Calculated properties

Within rev-vdW-DF2, an ordered monolayer of the alcohol C10H5F17O (R-OH → RO* + ½ H2, R = 1H,1H,2H,2H-perfluorodecyl) on (0001) face of bare cobalt (coverage 3.81 molecules nm⁻², 2 per surface cell) (remark: this kind of calculation missed its lab check) is found to have a z_max(molecules) − z_max(uncoated surface), excluding H atoms of 14.3 Å.

Within rev-vdW-DF2, an ordered monolayer of the alcohol C4H10O (R-OH → RO* + H*, R = butyl, H* on a surface anion) on bare wurtzite ZnO(10-10) (4.47 molecules per nm², 3 per cell) (remark: this kind of calculation missed its lab check; protons moved, so the layer isn't quite the equation's product) is found to have a z_max(molecules) − z_max(uncoated surface), excluding H atoms of 5.1 Å.

An ordered monolayer of the amine C10H6F17N (R-NH2 → RNH2*, R = 1H,1H,2H,2H-perfluorodecyl) on bare GaN(10-10) surface (coverage 2.43 molecules nm⁻², 2 per surface cell) was studied in rev-vdW-DF2 (remark: this kind of calculation missed its lab check; protons moved, so the layer isn't quite the equation's product), where its z_max(molecules) − z_max(uncoated surface), excluding H atoms equals 10.1 Å.

An ordered monolayer of the thiol C11H25NS (R-SH → RS* + H*, R = 11-aminoundecyl, H* on a surface anion) on bare AlN(10-10) surface (coverage 3.24 molecules nm⁻², 1 per surface cell) was studied in rev-vdW-DF2 (remark: this kind of calculation missed its lab check), where its z_max(molecules) − z_max(uncoated surface), excluding H atoms equals 10.6 Å.

Within rev-vdW-DF2, an ordered monolayer of the sulfonic acid C18H38O3S (R-SO3H → RSO3* + ½ H2, R = octadecyl) on bare RuAl(110) surface (coverage 3.99 molecules nm⁻², 1 per surface cell) (remark: this kind of calculation missed its lab check; r2SCAN+rVV10's magnetism here may be an artefact) is found to have a z_max(molecules) − z_max(uncoated surface), excluding H atoms of 19.1 Å.

Within rev-vdW-DF2, an ordered monolayer of the carboxylic acid C7HF5O2 (R-COOH → RCOO* + ½ H2, R = pentafluorophenyl) on bare NiAl(110) surface (coverage 4.33 molecules nm⁻², 2 per surface cell) (remark: this kind of calculation missed its lab check) is found to have a z_max(molecules) − z_max(uncoated surface), excluding H atoms of 8.2 Å.

An ordered monolayer of the thiol C6HF5S (R-SH → RS* + ½ H2, R = pentafluorophenyl) on (110) face of bare tungsten (coverage 4.04 molecules nm⁻², 2 per surface cell) was studied in rev-vdW-DF2 (remark: this kind of calculation missed its lab check), where its z_max(molecules) − z_max(uncoated surface), excluding H atoms equals 7.7 Å.

An ordered monolayer of the phosphonic acid C4H11O3P (R-PO(OH)2 → RPO3H* + H*, R = butyl, H* on a surface anion) on bare RuO2(110) surface (coverage 5.1 molecules nm⁻², 2 per surface cell) was studied in rev-vdW-DF2 (remark: this kind of calculation missed its lab check; r2SCAN+rVV10's magnetism here may be an artefact; not every molecule is bonded to the surface; a proton has passed between the heads, so the equation gives their average form; without spin, though the layer may be magnetic), where its z_max(molecules) − z_max(uncoated surface), excluding H atoms equals 7.4 Å.

An ordered monolayer of the amine C8H19N (R-NH2 → RNH2*, R = octyl) on bare CoSi2(111), ending in a Si-Co-Si trilayer (coverage 3.28 molecules nm⁻², 2 per surface cell) was studied in rev-vdW-DF2 (remark: this kind of calculation missed its lab check), where its z_max(molecules) − z_max(uncoated surface), excluding H atoms equals 8.0 Å.

Within rev-vdW-DF2, an ordered monolayer of the amine C6H7N (R-NH2 → RNH2*, R = phenyl) on bare rutile TiO2(110) (5.23 molecules per nm², 2 per cell) (remark: this kind of calculation missed its lab check; sensitive to the slab's thickness; not every molecule is bonded to the surface) is found to have a z_max(molecules) − z_max(uncoated surface), excluding H atoms of 5.1 Å.

An ordered monolayer of the phosphonic acid C4H11O3P (R-PO(OH)2 → RPO3H* + ½ H2, R = butyl) on (111) face of bare aluminum (coverage 4.84 molecules nm⁻², 1 per surface cell) was studied in rev-vdW-DF2 (remark: this kind of calculation missed its lab check), where its z_max(molecules) − z_max(uncoated surface), excluding H atoms equals 7.4 Å.